Calculated properties

With r2SCAN+rVV10, we obtain for the (100) facet of HfZr$_2$Rh$_3$ in Cmcm a surface formation energy of 2.21 J m⁻².
With r²SCAN, we obtain for the (130) facet of Na$_3$Fe$_5$O$_9$ in C2/c a surface formation energy of 0.84 J m⁻².
With r²SCAN, we obtain for the (130) facet of Hf$_3$Zr$_6$N in Cmc2$_1$ a surface formation energy of 1.80 J m⁻².
Calculations on the (001) surface of NbMoN in P4/nmm with r²SCAN yield a surface formation energy of 1.36 J m⁻².
With r²SCAN, we obtain for the (013) facet of YPd$_2$In$_2$ in P2$_1$/m a surface formation energy of 1.06 J m⁻².
Calculations on the (015) facet of V$_2$Cu in Immm with r²SCAN yield a surface formation energy of 2.31 J m⁻².
With r²SCAN, we obtain for the (170) facet of TaMoB$_3$ in Cmcm a surface formation energy of 2.30 J m⁻².
Calculations on the (310) facet of Er$_3$Cu$_3$Sb$_4$ in I$\bar{4}$3d with r2SCAN+rVV10 yield a surface formation energy of 1.32 J m⁻².
With r²SCAN, we obtain for the (311) facet of spinel MgSc$_2$Se$_4$ in Fd$\bar{3}$m a surface formation energy of 0.67 J m⁻².
With r²SCAN, we obtain for the (110) facet of GdNi$_2$Sn in Fm$\bar{3}$m a surface formation energy of 0.95 J m⁻².
Calculations on the (110) facet of D03 Fe$_3$Ga with r²SCAN yield a surface formation energy of 1.87 J m⁻².
Calculations on the (10$\bar{1}$1) facet of LuZnFeO$_4$ in R3m with r2SCAN+U (remark: may be polar) yield a surface formation energy of 1.17 J m⁻².